formula  space group  measured  method  shear modulus G [GPa]  Young's modulus [GPa]
Pa2ReC2  I4/mmm  -  DFT-r2SCAN  49  136
cubic cadmium sulfide  F-43m  CdS (P63mc): Young's modulus = 41 GPa (polycrystal, 298 K); CdS (hexagonal, P63mc): shear modulus = 15 GPa (293 K, polycrystal average from single-crystal data)  DFT-r2SCAN  17  47
Ti3Y2O9  P2_12_12_1  -  DFT-r2SCAN  88  225
Zr2Ti2Mo  R-3m  -  DFT-r2SCAN  49  129
nitrosonium hexafluoroarsenate ((NO)(AsF6))  I2_13  -  r²SCAN+rVV10  12  31
Y5AsTe4  I4/mmm  -  r²SCAN+rVV10  36  93
LuBi3O6  P21/c  -  DFT-r2SCAN  52  137
Ni3ZnGe2  P6/mmm  -  DFT-PBEsol  72  186
Tc5Si3  P4/mmm  -  DFT-r2SCAN  95  255
Ta2GeSi3  P4mm  -  DFT-r2SCAN  148  350
Be2Pd  I4/mmm  -  DFT-r2SCAN  74  192
tantalum dioxide (TaO2)  C2/m  -  r²SCAN+rVV10  65  175
K2BaSnSeS3  Cc  -  DFT-r2SCAN  10  26
Li5Si2B12  C2  -  DFT-r2SCAN  70  172
Co4TiSc3  Im-3m  -  DFT-r2SCAN  73  180
PtW5C4  P-6m2  -  DFT-r2SCAN  201  510